First-principles data

Task: estimate the r²SCAN result for an O atom (bonded to 1 Ga and 2 Zn; 3.03 Å from the defect) at an O vacancy (charge +2; the missing O was bonded to 2 Ga and 2 Zn; nearest metals Ga at 2.5 Å, Zn at 2.6 Å, Zn at 3.0 Å, Ga at 3.1 Å and Zn at 3.1 Å) in Ga-Zn-O in the amorphous phase (Ga:Zn at. ratio 1:1) (remark: such values missed their lab check; a learned potential made the glass).
Answer: C_Q(¹⁷O) 5.28 MHz and asymmetry ηQ of the quadrupole coupling tensor 0.23

Q: What does HSE06 on r²SCAN geometries give for an O atom (bonded to 3 In and 1 Zn; to 2 In and 1 Zn without the defect; 3.58 Å from the defect) at interstitial H (charge -1; as a hydroxyl; nearest metals Zn at 2.5 Å, Zn at 2.5 Å, In at 2.6 Å, In at 2.9 Å and In at 3.0 Å) in amorphous InGaZnO_x (In/Ga/Zn molar ratio 4/2/3) (remark: such values missed their lab check; a learned potential made the glass; it may ionize in a larger cell; metals trap two of the electrons, and in HSE06 such forms are almost never as stable as charge +1)?
A: The C_Q(¹⁷O) is 2.43 MHz.

Q: What does r²SCAN with semicore states give for an O atom (bonded to 1 In, 1 Ga and 1 Zn at 1.80 to 2.07 Å) in amorphous In-Ga-Zn oxide (In:Ga:Zn = 1:3:2) (defect-free, quenched sample 1) (remark: such values missed their lab check; a learned potential made the glass)?
A: The C_Q(¹⁷O) is 3.48 MHz.

Q: What does r²SCAN give for an O atom (bonded to 1 In, 1 Ga and 2 Zn; 3.41 Å from the defect) at an O vacancy (charge 0; the missing O was bonded to 1 Ga and 2 Zn; nearest metals Ga at 1.5 Å, Zn at 1.7 Å, Zn at 2.8 Å, In at 3.1 Å and Ga at 3.6 Å) in reduced-density amorphous InGaZnO₄ (ρ = 4.75 g cm⁻³) (remark: such values missed their lab check; a learned potential made the glass)?
A: The C_Q(¹⁷O) is 2.80 MHz and the asymmetry ηQ of the quadrupole coupling tensor is 0.47.

Q: What does r²SCAN give for an O atom (bonded to 3 In and 1 Ga; 2.89 Å from the defect) at interstitial H (charge -1; as a hydroxyl; nearest metals Ga at 2.4 Å, In at 2.8 Å, In at 3.0 Å, In at 3.1 Å and In at 3.1 Å) in amorphous In-Ga-Zn oxide (In:Ga:Zn = 10:1:1) (remark: such values missed their lab check; a learned potential made the glass; metals trap two of the electrons, and in HSE06 such forms are almost never as stable as charge +1; includes a lasting rearrangement of the glass)?
A: The C_Q(¹⁷O) is -2.74 MHz and the asymmetry ηQ of the quadrupole coupling tensor is 0.45.

Q: What does LAK on r²SCAN geometries give for an O atom (bonded to 2 In, 1 Ga and 1 Zn; to 3 In and 1 Ga without the defect; 2.75 Å from the defect) at interstitial H (charge -1; as a hydroxyl; nearest metals Zn at 2.4 Å, Ga at 2.5 Å, In at 2.7 Å, In at 2.7 Å and In at 2.7 Å) in amorphous InGaZnO_x (In/Ga/Zn molar ratio 2/1/3) (remark: such values missed their lab check; a learned potential made the glass; metals trap two of the electrons, and in HSE06 such forms are almost never as stable as charge +1; includes a lasting rearrangement of the glass)?
A: The C_Q(¹⁷O) is 3.84 MHz.

Task: estimate the LAK on r²SCAN geometries result for an O atom (bonded to 2 Ga and 1 Zn; 3.93 Å from the defect) at an O vacancy (charge +2; the missing O was bonded to 3 Ga and 1 Zn; nearest metals Ga at 2.1 Å, Ga at 2.3 Å, Ga at 2.8 Å, Zn at 2.9 Å and Ga at 3.1 Å) in Ga-Zn-O in the amorphous phase (Ga:Zn at. ratio 5:1) (remark: such values missed their lab check; a learned potential made the glass; includes a lasting rearrangement of the glass).
Answer: C_Q(¹⁷O) 5.02 MHz

Task: estimate the r²SCAN result for an O atom (bonded to 4 In; 3.18 Å from the defect) at an O vacancy holding one H (charge -1; as H on metal; the missing O was bonded to 2 In and 1 Ga; nearest metals In at 1.4 Å, In at 1.9 Å, Ga at 2.2 Å, In at 3.4 Å and In at 3.4 Å) in In-Ga-O in the amorphous phase (In:Ga at. ratio 2:1) (remark: such values missed their lab check; a learned potential made the glass; metals trap two of the electrons, and in HSE06 such forms are almost never as stable as charge +1).
Answer: C_Q(¹⁷O) 1.84 MHz and asymmetry ηQ of the quadrupole coupling tensor 0.53

Q: What does HSE06 on r²SCAN geometries give for an O atom (bonded to 2 In and 2 Zn; 3.07 Å from the defect) at an O vacancy (charge 0; the missing O was bonded to 2 In and 2 Zn; nearest metals Zn at 1.8 Å, In at 1.9 Å, Zn at 2.2 Å, In at 2.5 Å and In at 2.9 Å) in amorphous InGaZnO_x (In/Ga/Zn molar ratio 2/1/2) (remark: such values missed their lab check; a learned potential made the glass; it may ionize in a larger cell)?
A: The C_Q(¹⁷O) is 3.24 MHz.

Q: What does r²SCAN give for an O atom (bonded to 1 In and 3 Zn; 3.92 Å from the defect) at an O vacancy holding two H (charge +2; as one H on metal and a hydroxyl; the missing O was bonded to 4 Zn; nearest metals Zn at 2.0 Å, Zn at 2.3 Å, Zn at 2.3 Å, Zn at 2.3 Å and Zn at 3.5 Å) in amorphous InGaZnO_x (In/Ga/Zn molar ratio 1/1/4) (remark: such values missed their lab check; a learned potential made the glass; the sign means little, as η is near 1)?
A: The C_Q(¹⁷O) is -3.29 MHz and the asymmetry ηQ of the quadrupole coupling tensor is 0.95.

Q: What does HSE06 on r²SCAN geometries give for an O atom (bonded to 3 In and 1 Zn; 3.96 Å from the defect) at interstitial H (charge +1; as a hydroxyl; nearest metals Zn at 2.3 Å, Zn at 2.3 Å, In at 2.6 Å, Ga at 2.8 Å and In at 3.0 Å) in amorphous InGaZnO_x (In/Ga/Zn molar ratio 2/1/1) (remark: such values missed their lab check; a learned potential made the glass)?
A: The C_Q(¹⁷O) is -3.14 MHz.

Q: What does HSE06 on r²SCAN geometries give for an O atom (bonded to 2 In and 1 Ga; 2.90 Å from the defect) at interstitial H (charge +1; as a hydroxyl; nearest metals Ga at 2.3 Å, In at 2.6 Å, In at 2.8 Å, In at 3.0 Å and In at 3.0 Å) in In-Ga-O in the amorphous phase (In:Ga at. ratio 3:1) (remark: such values missed their lab check; a learned potential made the glass)?
A: The C_Q(¹⁷O) is 5.24 MHz.

Task: estimate the r²SCAN result for an O atom (of a hydroxyl; neighbours Zn at 2.09 Å (which has 4 O), In at 2.16 Å (6 O), Zn at 2.18 Å (6 O); H at 0.977 Å; 0.98 Å from the defect) at interstitial H (charge +1; as a hydroxyl; nearest metals Zn at 2.4 Å, Zn at 2.6 Å, In at 2.7 Å, In at 2.7 Å and In at 2.8 Å) in amorphous In-Ga-Zn oxide (In:Ga:Zn = 2:2:1) (remark: such values missed their lab check; a learned potential made the glass).
Answer: C_Q(¹⁷O) -5.54 MHz and asymmetry ηQ of the quadrupole coupling tensor 0.56

Task: estimate the HSE06 on r²SCAN geometries result for an O atom (bonded to 3 In at 2.07 to 2.22 Å) in In₂O₃ in the amorphous state (quenched, defect-free, sample ID 3) (remark: such values missed their lab check; a learned potential made the glass).
Answer: C_Q(¹⁷O) 4.19 MHz

Task: estimate the HSE06 on r²SCAN geometries result for an O atom (bonded to 1 In, 1 Ga and 1 Zn at 1.86 to 2.17 Å) in amorphous InGaZnO_x (In/Ga/Zn molar ratio 3/1/2) (quenched, defect-free, sample ID 1) (remark: such values missed their lab check; a learned potential made the glass).
Answer: C_Q(¹⁷O) 2.89 MHz

Task: estimate the r²SCAN result for an O atom (bonded to 2 In and 2 Zn; to 1 In and 2 Zn without the defect; 3.06 Å from the defect) at an O vacancy holding one H (charge +1; as H on metal; the missing O was bonded to 2 In and 2 Zn; nearest metals In at 1.9 Å, Zn at 2.5 Å, In at 2.6 Å, Zn at 3.0 Å and Zn at 3.4 Å) in amorphous In-Ga-Zn oxide (In:Ga:Zn = 1:1:2) (remark: such values missed their lab check; a learned potential made the glass).
Answer: C_Q(¹⁷O) 4.83 MHz and asymmetry ηQ of the quadrupole coupling tensor 0.19

Task: estimate the HSE06 on r²SCAN geometries result for an O atom (bonded to 2 In, 1 Ga and 1 Zn; 3.74 Å from the defect) at interstitial H (charge -1; as H on metal; nearest metals In at 1.8 Å, In at 2.5 Å, In at 2.9 Å, Zn at 3.3 Å and Zn at 3.5 Å) in amorphous InGaZnO_x (In/Ga/Zn molar ratio 4/1/1) (remark: such values missed their lab check; a learned potential made the glass; usually not the lowest form at this charge; includes a lasting rearrangement of the glass).
Answer: C_Q(¹⁷O) -2.10 MHz

Q: What does LAK on r²SCAN geometries give for an O atom (bonded to 2 Ga and 1 Zn; 2.78 Å from the defect) at interstitial H (charge -1; as H on metal; nearest metals Ga at 1.6 Å, In at 2.4 Å, Zn at 2.9 Å, Ga at 2.9 Å and Ga at 3.0 Å) in amorphous InGaZnO_x (In/Ga/Zn molar ratio 1/3/6) (remark: such values missed their lab check; a learned potential made the glass; usually not the lowest form at this charge)?
A: The C_Q(¹⁷O) is 4.94 MHz.

Q: What does r²SCAN give for an O atom (bonded to 2 In and 1 Ga; 2.41 Å from the defect) at interstitial H (charge -1; as a hydroxyl; nearest metals In at 2.4 Å, In at 2.7 Å, In at 2.7 Å, In at 2.8 Å and In at 3.0 Å) in In-Ga-O in the amorphous phase (In:Ga at. ratio 1:2) (remark: such values missed their lab check; a learned potential made the glass; it may ionize in a larger cell; metals trap two of the electrons, and in HSE06 such forms are almost never as stable as charge +1; includes a lasting rearrangement of the glass)?
A: The C_Q(¹⁷O) is 5.54 MHz and the asymmetry ηQ of the quadrupole coupling tensor is 0.40.

Q: What does r²SCAN give for an O atom (bonded to 2 In and 2 Zn at 1.94 to 2.20 Å) in In-Zn-O in the amorphous phase (In:Zn at. ratio 1:2) (quenched, defect-free, sample ID 2) (remark: such values missed their lab check; a learned potential made the glass; the sign means little, as η is near 1)?
A: The C_Q(¹⁷O) is -1.31 MHz and the asymmetry ηQ of the quadrupole coupling tensor is 0.96.

Task: estimate the HSE06 on r²SCAN geometries result for an O atom (bonded to 3 In; 3.03 Å from the defect) at an O vacancy holding two H (charge +2; as one H on metal and a hydroxyl; the missing O was bonded to 3 In; nearest metals In at 1.8 Å, In at 2.5 Å, In at 2.7 Å, Zn at 3.3 Å and In at 3.5 Å) in amorphous InGaZnO_x (In/Ga/Zn molar ratio 3/1/1) (remark: such values missed their lab check; a learned potential made the glass).
Answer: C_Q(¹⁷O) 5.29 MHz

Task: estimate the r²SCAN result for an O atom (bonded to 2 In and 2 Zn; 2.88 Å from the defect) at interstitial H (charge +1; as a hydroxyl; nearest metals Zn at 2.5 Å, Zn at 2.6 Å, In at 2.6 Å, In at 2.6 Å and In at 2.8 Å) in amorphous InGaZnO_x (In/Ga/Zn molar ratio 5/1/6) (remark: such values missed their lab check; a learned potential made the glass).
Answer: C_Q(¹⁷O) 2.00 MHz and asymmetry ηQ of the quadrupole coupling tensor 0.77

Q: What does LAK on r²SCAN geometries give for an O atom (bonded to 3 Ga at 1.88 to 1.92 Å) (the lower in coupling of 2 such) in Ga₂O₃ in the amorphous state (quenched, defect-free, sample ID 2) (remark: such values missed their lab check; a learned potential made the glass)?
A: The C_Q(¹⁷O) is 4.98 MHz.

Q: What does HSE06 on r²SCAN geometries give for an O atom (bonded to 1 Ga and 2 Zn; 2.93 Å from the defect) at an O vacancy (charge +2; the missing O was bonded to 1 Ga and 3 Zn; nearest metals Zn at 2.1 Å, Zn at 2.2 Å, Zn at 2.3 Å, Ga at 2.4 Å and Zn at 3.5 Å) in Ga-Zn-O in the amorphous phase (Ga:Zn at. ratio 1:5) (remark: such values missed their lab check; a learned potential made the glass; includes a lasting rearrangement of the glass)?
A: The C_Q(¹⁷O) is 5.16 MHz.

Q: What does HSE06 on r²SCAN geometries give for an O atom (bonded to 3 In and 1 Zn; 2.67 Å from the defect) at an O vacancy holding two H (charge +2; as one H on metal and a hydroxyl; the missing O was bonded to 3 In and 1 Zn; nearest metals Zn at 1.9 Å, In at 2.2 Å, In at 2.2 Å, In at 2.7 Å and Zn at 3.3 Å) in In-Zn-O in the amorphous phase (In:Zn at. ratio 1:1) (remark: such values missed their lab check; a learned potential made the glass; the structure isn't a minimum in HSE06; the sign means little, as η is near 1)?
A: The C_Q(¹⁷O) is 2.86 MHz.

Task: estimate the LAK on r²SCAN geometries result for an O atom (bonded to 1 In, 1 Ga and 1 Zn; to 1 In, 1 Ga and 2 Zn without the defect; 2.80 Å from the defect) at interstitial H (charge -1; as H on metal; nearest metals Zn at 1.6 Å, In at 1.9 Å, Ga at 2.8 Å, In at 2.9 Å and In at 2.9 Å) in amorphous InGaZnO_x (In/Ga/Zn molar ratio 1/2/1) (remark: such values missed their lab check; a learned potential made the glass; usually not the lowest form at this charge).
Answer: C_Q(¹⁷O) 2.91 MHz

Task: estimate the r²SCAN with semicore states result for an O atom (bonded to 1 Ga and 3 Zn at 1.91 to 2.04 Å) in amorphous Ga-Zn oxide (Ga:Zn = 1:2) (defect-free, quenched sample 1) (remark: such values missed their lab check; a learned potential made the glass).
Answer: C_Q(¹⁷O) 1.79 MHz

Q: What does LAK on r²SCAN geometries give for an O atom (bonded to 4 In; 2.40 Å from the defect) at an O vacancy holding two H (charge 0; as two H on metals; the missing O was bonded to 4 In; nearest metals In at 2.1 Å, In at 2.2 Å, In at 2.7 Å, In at 3.0 Å and In at 3.5 Å) in In-Zn-O in the amorphous phase (In:Zn at. ratio 2:1) (remark: such values missed their lab check; a learned potential made the glass; the structure isn't a minimum in HSE06)?
A: The C_Q(¹⁷O) is -1.73 MHz.

Task: estimate the r²SCAN result for an O atom (bonded to 1 In and 2 Ga at 1.79 to 2.06 Å) in In-Ga-O in the amorphous phase (In:Ga at. ratio 1:1) (quenched, defect-free, sample ID 2) (remark: such values missed their lab check; a learned potential made the glass).
Answer: C_Q(¹⁷O) 4.91 MHz and asymmetry ηQ of the quadrupole coupling tensor 0.24